DFT results

Task: estimate the DFT (r2SCAN) result for Mo2Ni3Ge in P6_3/mmc (remark: the magnetic order is undecided).
Answer: magnetization M 0.0 Bohr magnetons per atom

Task: estimate the DFT (r2SCAN) result for ScRuGe in P-62m.
Answer: magnetization M 0.0 Bohr magnetons per atom